First-principles data

1. gas-phase dissociative ionization e⁻ + HfCl2(NEtMe) → HfCl2⁺ + NEtMe + 2 e⁻: CCSD(T)//ωB97X-D3(BJ) (remark: not checked against measurements) 0 K thermochemical threshold energy 11.70 eV
2. CHCHCCH(O)CH2CH2CC* dissociation to CCHCCH(O)CH2CH2CC* + H* at the (100) surface of iridium: RPBE//rev-vdW-DF2 Ea from the adsorbed reactant 1.03 eV
3. As dangling bond (backed by one As, one Ga and one In) with added Br near the interface of Al2O3 on As-terminated In0.5Ga0.5As(001), 0.9 Å beneath the top (001) surface of In0.5Ga0.5As, As-terminated, in contact with Al2O3, interface 1: DFT-HSE06 (remark: one site in one model; shallow levels aren't counted; a lower structure may be missing; the passivant also bonds to other atoms) q (E_VBM ≤ EF ≤ E_CBM, In0.5Ga0.5As) 0.00 e
4. amorphous In-Ga-Zn-O (In:Ga:Zn = 1:1:2), In atom (with a share of the trapped electrons; neighbours O at 2.11, 2.12 and 2.39 Å; nearest metal Zn at 2.68 Å; 1.38 Å from the defect) at an O vacancy with one H 4.8 Å away (charge -1; as H on metal; the missing O was bonded to 1 In and 2 Zn; the metals nearest to the vacant site are In at 1.4 Å, Zn at 2.0 Å, Zn at 2.5 Å, Zn at 3.1 Å and Zn at 3.3 Å): LAK on r2SCAN geometries (remark: such values missed their lab check, which had only other elements; a learned potential made the glass; metals trap two of the electrons, and in HSE06 such forms are almost never as stable as charge +1; the sign means little, as η is near 1) ¹¹⁵In quadrupole coupling C_Q (eQV_zz/h) -387 MHz, quadrupole asymmetry parameter η 0.98
5. chlorine incorporated in place of oxygen in an amorphous Ga-Zn-O network (Ga-to-Zn ratio of 1 to 1), in place of an O atom that had two Ga neighbors at 1.84 and 1.86 Å and one Zn neighbor at 1.94 Å: DD-PBE0 (remark: a learned potential made the glass; not checked against measurements; one site in one model; includes a lasting rearrangement of the glass) Fermi level, counted upwards from the conduction band minimum, at which the ion takes two electrons and parts into a neutral O vacancy and a distant ion (charge +1) -0.42 eV
6. SiO2 (amorphous, low density), reaction Si-O + NH3 → Si-NH2 + H-O of one molecule with one Si-O bond, at one 1.63 Å bond selected for low transition-state and product energies, attacked Si coordinated by 4 O, leaving O by 2 Si, Si–O–Si angle 160°: rev-vdW-DF2 on r2SCAN+rVV10 geometries (remark: barely checked against measurements; the glass is a bond-switching model; probably about 0.2 eV too low, to judge by coupled cluster on molecules) transition-state energy relative to the gas-phase molecule and pristine glass 0.58 eV, energy barrier relative to the most stable pre-reaction complex at the bond 1.39 eV
7. CuAl (space group No. 12), chlorine at an interstitial site (Cl_i), displacing one copper atom from its site, cell setting with β = 125°: PBEsol + defect scattering theory (remark: not checked against measurements; less reliable, as a host atom has left its site) orientationally averaged specific residual resistivity (dilute limit) 25.4 μΩ cm per at.%
8. α-Al2O3 (space group R-3c), V on Al's site, neutral, 2 unpaired electrons, averaged over directions: r2SCAN + T-matrix and Boltzmann transport (remark: this method missed its lab check; leaves out scattering by the defect's spin or reorientation) concentration of defects at which the phonon thermal conductivity at 300 K falls by 10% 1.2e+20 cm⁻³